DFT (r2SCAN) gives MgHfO3 in R-3 an optical dielectric constant calculated with r2SCAN of 3.71. DFT (r2SCAN) predicts that BiGaO3 in Pcca has an optical dielectric constant calculated with r2SCAN of 4.77. DFT (r2SCAN) gives potassium tetrachloroplumbate(II) (K₂PbCl₄) in Pbam an optical dielectric constant calculated with r2SCAN of 2.90. DFT (r2SCAN) predicts that Sb1 Si1 Te3 in R3̄ has an optical dielectric constant calculated with r2SCAN of 15.65.